- wurtzite AlN with Li on 16.7% of the cation sites and V on 16.7% of the cation sites, stress-free, one quasi-random Al32Li8V8N48 cell: r2SCAN+rVV10 (remark: only r2SCAN+rVV10 found the lowest electronic state) density 3.257 g/cm³
- tetragonal (P42/nmc) Hf0.5Zr0.5O2 with W on 12.5% of the cation sites and compensating vacancies on 6.25% of the cation sites, stress-free, one quasi-random Zr14Hf12W4O64 cell: r2SCAN+rVV10 (remark: the tetragonal cell is distorted, and is tetragonal only on average) density 8.050 g/cm³, effective polar phonon frequency 250 cm-1
- HfO2:Ti (6.25 cat%) in the monoclinic P21/c phase, Hf30Ti2O64 SQS supercell, one configuration, matched to the polar phase's (111) plane at -3% biaxial strain, own lowest-energy orientation: r2SCAN+rVV10 (remark: the monoclinic phase is strongly distorted) density 10.018 g/cm³, effective polar phonon frequency 312 cm-1
- solid Nb(C5Me5)(C7H7) (C7H7 has SMILES C1=CC=C[CH-]C=C1), molecular crystal, space group Pnma, 4 formula units per primitive cell, hypothetical packing copied from the Ta analogue, an ordered model of a disordered crystal: rev-vdW-DF2 density 1.499 g/cm³, shortest lattice constant 10.372 Å, middle lattice constant 11.300 Å, longest lattice constant 12.069 Å
- HfO2 in the tetragonal P42/nmc structure with Fe replacing 18.8% of the cations, charge-balanced by vacancies on 4.69% of the O sites, stress-free, Hf26Fe6O61 SQS supercell, one configuration: r2SCAN+rVV10 (remark: the tetragonal cell is distorted, and is tetragonal only on average) density 9.518 g/cm³, effective polar phonon frequency 254 cm-1
- HfO2:Ce (6.25 cat%) in the monoclinic P21/c phase, Hf30Ce2O64 SQS supercell, one configuration, matched to the polar phase's (111) plane at +1% biaxial strain, own lowest-energy orientation: r2SCAN+rVV10 (remark: the monoclinic phase is strongly distorted) density 9.672 g/cm³, effective polar phonon frequency 222 cm-1
- polar orthorhombic (Pca21) ZrO2, (111) film at +3% biaxial strain: r2SCAN+rVV10 density 5.838 g/cm³, effective polar phonon frequency 267 cm-1
- m-phase Hf0.5Zr0.5O2 (P21/c), uncompensated V_O site fraction 3.12%, Hf16Zr16O62 SQS supercell, one configuration, matched to the polar phase's (001) plane at +2% biaxial strain, own lowest-energy orientation: r2SCAN+rVV10 density 7.917 g/cm³, effective polar phonon frequency 351 cm-1
- solid Zn(C10H20N3S2)2 (C10H20N3S2 has SMILES CCN(CC)C(=S)N=C([S-])N(CC)CC), molecular crystal, space group P21/c, 4 formula units per primitive cell: rev-vdW-DF2 density 1.355 g/cm³, lattice constant along the unique axis 11.570 Å
- orthorhombic NiSi (nickel monosilicide) (Pnma, #62), site-exchange disorder, long-range order parameter S = 0.50, with 1 fully ordered and 0 fully disordered: PBEsol (remark: the lattice partly rebuilt itself on relaxing; a cell changed shape, which a film might not allow) density 6.00 g/cm³, volume change from the perfect crystal with as many sites (uncertain by 0.5 points or more) 1.5 %
- hexagonal Pd2Si (palladium silicide) (P-62m, #189), O atoms randomly occupying interstitial sites, c = 12.2/100 per lattice site: PBEsol (remark: from only two cells; the lattice partly rebuilt itself on relaxing; a cell changed shape, which a film might not allow) density 8.95 g/cm³, volume change from the perfect crystal with as many sites (uncertain by 0.5 points or more) 9.8 %
- monoclinic P21/c HfO2 with 3.12% cation-site Ba doping and 1.56% of O sites vacant for charge compensation, Hf31BaO63 SQS supercell, one configuration, matched to the polar phase's (001) plane at 0% biaxial strain, own lowest-energy orientation: r2SCAN+rVV10 density 10.116 g/cm³, effective polar phonon frequency 339 cm-1